| formula | space group | case | experiment | method | calculated band gap [eV] |
|---|---|---|---|---|---|
| MgLaRhSi2(100) surface | I-4m2 | 8.2 Å film | - | DFT-PBEsol | 0.00 |
| RuPdP | F-43m | - | - | HSEsol | 0.00 |
| Sr4Ir2Cd3In | Cm | - | - | hybrid DFT (HSE06) | 0.00 |
| CaMgCu | P4/nmm | - | - | hybrid DFT (HSE06) | 0.00 |
| SrAu6Si | R-3m | - | - | r²SCAN+SOC | 0.00 |
| RhSn2(101) surface | I4/mcm | 8.5 Å film | bulk RhSn2 (C16, I4/mcm): band gap = 0 eV (a metal, no gap) | hybrid DFT (HSE06) | 0.00 |
| Rb2Se5(010) surface | C2/m | 17.0 Å film | - | hybrid DFT (HSE06) | 1.58 |
| Sc2Pd2Sn(100) surface | P4/mbm | 11.2 Å film | - | MS1 | 0.00 |
| Ta2W4Mo | Cm | (010) surface, 6.7 Å film | - | DFT (r2SCAN) | 0.00 |
| Li2NiO2 | - | (0001)-oriented slab, about 10 Å thick | - | hybrid DFT (HSE06) | 3.19 |
| WRh2(001) surface | I41/amd | 5.7 Å film | - | r²SCAN+SOC | 0.00 |
| CaAu3Zn3 | - | (0001) film, about 10 Å thick (on the ordered crystal's own axes), with Sr for the outermost Ca | - | DFT (r2SCAN) | 0.00 |
| Pt3TeS4Se | R3 | - | - | rMS-RPBEl | 0.34 |
| Cu5Ge(100) surface | C2/m | 7.6 Å film | - | DFT (r2SCAN) | 0.00 |
| CaAuAl | P4/nmm | - | - | MS-B86bl | 0.00 |
| dinickel silicide (Ni2Si) | P-62m | (10-10) slab, 5.5 Å film | bulk Ni2Si (Pnma): band gap = 0 eV (metallic, no gap) | hybrid DFT (HSE06) | 0.00 |